DFT results

cubic niobium-tin; r2SCAN; DOS near EF (about ±0.2 eV): 1.426 states/eV per atom
trigonal VPt2S2Se4 in P-3m1, No. 164, in the ferromagnetic phase; rev-vdW-DF2; average volume per atom: 19.9 A^3/atom
HfVSb in I4/mmm, -0.5% biaxial strain in the (110) plane; HSE06; average volume per atom: 18.8 A^3/atom
cubic Rb2InBiCl6 in Fm-3m, No. 225; WC; average volume per atom: 34.8 A^3/atom